Computed values

compound	space group	case	observed	method	remark	theoretical Eg (direct) [eV]
Mo2SSe2Te	Cm	sheet, 1 layer	-	r²SCAN+D3(BJ)	-	1.467
(10-11)-oriented TiSrO3 surface	R-3, No. 148	t_film = 17.8 Å	bulk TiSrO3 (cubic perovskite): smallest direct gap = 3.75 eV (298 K, Gamma-Gamma)	PBEsol+U	doubtful	4.066